Calculated properties

- H-terminated Si(001)-(2×1) except at the reaction site, reaction PH2C(CH3)3(g) → PHC(CH3)3* + H* (dissociative adsorption) at neighbouring atoms of two dimers in one row (bare Si and bare Si), in-plane supercell area 2.36 nm²: r2SCAN+rVV10 formed P-Si bond length in the final state (FS) 2.26 angstrom, formed H-Si bond length in the final state (FS) 1.49 angstrom